Computed values

compound; system; theory; remark; theoretical band centre of the second-lowest impurity band in the band gap above the VBM [eV]; theoretical bottom of impurity band 2 in the band gap, counted from lowest, above the valence-band edge [eV]; theoretical maximum energy of the second-lowest defect band in the gap above the VBM [eV]; filled fraction of the second-lowest in-gap dopant band [%]; fraction of the second-lowest impurity band in the gap localized on Pb [%]; projection onto Pb's neighbours of the second-lowest in-gap impurity band [%]
3C polytype of SiC (F-43m) with lead substituting for 6.25% of the carbon at a dopant density of 3.0×10²¹ cm⁻³; periodic array of neutral dopants, at the undoped r2SCAN lattice, no spin-orbit coupling; r²SCAN; "not checked against measurements; the doped cell is a semimetal; the valence band edge is ill-defined"; 0.97; 0.63; 1.39; 99; 31; 20